Formula, Symmetry, Method, Result
SrCaTi2O6, "Fm-3m, cubic", MACE-MPA-0 (machine-learned potential), longitudinal speed of sound in a polycrystal 8.498 km/s; transverse speed of sound in a polycrystal 4.893 km/s; elastic Debye temperature 706.3 K
MgCo3Zn4O8, "P3m1, trigonal", PBE+U, lattice constant a 6.569 Å; lattice constant c 5.275 Å